[r2SCAN meta-GGA] CH3SiNO [Pnma], -1% biaxial strain in the (001) plane: theoretical bandgap = 6.25 eV